Calculated properties

r2SCAN+rVV10 with PBEsol's Born charges and ε∞ predicts that perovskite (BaZrO3)_8 containing 1 substitutional Si at Zr positions (stress-free, space group Cm, pseudocubic axes a ≤ b ≤ c, single domain at 0 K and fixed strain) (remark: this method missed its lab check; functionals disagree over twofold along one direction; functionals disagree on how polar it is; the cell is polar, so this may be a frozen ferroelectric's response; its symmetry isn't settled) has a lowest principal static permittivity of 45.9, a middle principal static permittivity of 46.0 and a highest principal static permittivity of 51.1.
r2SCAN+rVV10 gives a free-standing (111) film of 5 cation layers cut from monoclinic (P21/c) Hf0.5Zr0.5O2 (Hf and Zr in alternate planes, with 3 NH3 taken up on each face per 49 Å² cell) (remark: not checked against measurements; sensitive to the arrangement of H) a magnitude of the difference between its faces' vacuum levels of 0.00 eV and a change in ionisation energy from the bare film (from the bulk band edge, mean of both faces) of -2.78 eV.
HSE06 gives N_O point defect close to the interface of amorphous Al2O3 on amorphous InGa3Zn2O8 (2.5 Å from interface 1 in a-InGa3Zn2O8, coordinated by 2 Ga and 2 Zn) (remark: one site in one model; a metastable level; the glass itself may hold the carrier; includes a wider rearrangement of the stack; not converged with the cell's size; an unsure charge correction; this method missed its lab check) a transition level above valence band of amorphous Al2O3 (+4/+3) of 2.14 eV, a transition level below conduction band of amorphous Al2O3 (+4/+3) of 3.29 eV, a transition level above valence band of amorphous InGa3Zn2O8 (+3/+2) of 1.98 eV, a transition level below conduction band of amorphous InGa3Zn2O8 (+3/+2) of 0.88 eV, a transition level above valence band of amorphous Al2O3 (+3/+2) of 1.74 eV and a transition level below conduction band of amorphous Al2O3 (+3/+2) of 3.70 eV.
rev-vdW-DF2 gives the reaction Al(acac)I2* → Al(acac)I* + I* on Al/Cu-terminated η2-CuAl(001) (axes b < c < a) (acac: acetylacetonate) (remark: this method puts whole depositions too far uphill) a reaction energy (each species adsorbed separately) of -0.65 eV.
HSE06 gives a strontium-on-aluminum substitution (Sr_{Al}) in aluminum nitride (charge +1, spin 1, about Cs symmetry, nucleus: Sr with 5 N at 2.28 to 2.90 Å, part of the defect, 2.3 Å from the atom with the most spin) a net f spin on the atom (in its PAW sphere) of 0.010 electrons.
r²SCAN predicts that a Zn atom (bonded to 4 O; 3.25 Å from the defect) at an O vacancy (charge +2; the missing O was bonded to 1 In and 3 Zn; nearest metals Zn at 1.7 Å, Zn at 1.9 Å, Zn at 2.5 Å, In at 2.7 Å and Zn at 3.3 Å) in amorphous oxide of In and Zn in the atomic ratio 1:5 (remark: not checked against measurements; a learned potential made the glass; includes a lasting rearrangement of the glass; without the cell's charged background, about 0.2 eV higher per unit of positive charge; with the core hole its sign may differ) has an initial-state Zn 1s binding-energy shift (relative to its element's mean in the defect-free film) of -0.04 eV and an initial-state Zn 1s binding-energy shift (relative to the same atom without the defect) of 0.12 eV.
r²SCAN predicts that Bi on Ta's site in Ta2AlC [P63/mmc] has a magnetic moment of Bi of 0 μB, a relaxation volume of 11.3 Å³, a shortest Bi-Al distance of 2.72 Å, a shortest Bi-C distance of 2.99 Å and a shortest Bi-Ta distance of 3.23 Å.
ωB97M-V/SMD//B3LYP-D4 gives the aqueous-phase H3PO4 attack that cleaves the Hf–O bond of the Hf-silicate model cluster Hf(OH)3-OSi(OH)3 (explicit solvation by 3 further H2O, 1 mol dm⁻³ etchant, mechanism in which the metal first coordinates the new ligand) (remark: this method missed its lab check; the metal has fewer neighbors than in many solids, so may react far more easily than its film; the metal may hold too few waters; ωB97M-V's barriers on metals are below measured ones; forms with a further bridge, which can be much lower, were left out) a log10 of the Eyring rate per bond in s⁻¹ (25 °C, 1 mol/L of etchant) of 1.9.
ωB97M-V//ωB97X-D3(BJ) predicts that the gas-phase oxidative addition CuI + CH3CH2I → Cu(C2H5)I2 (remark: this method missed its lab check on transition metals' reaction enthalpies; a species has a lower, rearranged form; the path may end in a higher isomer of the product; a species is a high-lying triplet, not what would really form) has a reaction enthalpy at 298 K of 61.0 kJ/mol, a Gibbs energy of reaction at 100 °C and 1 bar of 101.4 kJ/mol, a Gibbs energy of reaction at 200 °C and 1 bar of 113.7 kJ/mol, a Gibbs energy of reaction at 300 °C and 1 bar of 125.9 kJ/mol and a Gibbs energy of reaction at 400 °C and 1 bar of 138.1 kJ/mol.
r2SCAN+rVV10 gives the band of the C-H stretch of CH bonded to two C and Hf (10 modes per cell) at the reacting site before the step O-Hf(C5H5)2Cl* + H2O → O-Hf(C5H5)2(OH)* + HCl (earlier: HfCp2Cl2 binds at O-H and loses Cl as HCl) on α-cristobalite SiO2(101) with 4.9 single silanols per nm² (1.6 nm² cell) (remark: such values missed their lab check in r2SCAN+rVV10) a harmonic wavenumber (intensity-weighted mean) of 3232 cm-1, an anharmonic wavenumber (Morse estimate) of 3108 cm-1 and a harmonic wavenumber with D in place of H of 2394 cm-1.
LC-ωPBE-D3(BJ)/SMD//B3LYP-D4 gives the wet-etch step in which OH⁻(aq) cleaves the Si-Si bond of SiH3-SiH3 (cluster model of Si) (associative pathway, 2 additional explicit waters, etchant concentration 1 mol/L) (remark: this method missed its lab check; the change with temperature is unreliable) a log10 of the Eyring rate per bond in s⁻¹ (80 °C, 1 mol/L of etchant) of 5.4.
HSE06 on r2SCAN geometries gives boron nitride [P63mc] (B4 structure, fully relaxed (pure) shear in the (10-10)[-12-10] system) (remark: on a coarse k-mesh that may miss the band edges) a band gap (at r2SCAN's highest stress) of 4.37 eV.